crystal; symmetry; theory; computed electronic band gap [eV]
YCuMgS3; No. 63; hybrid DFT (HSE06); 2.10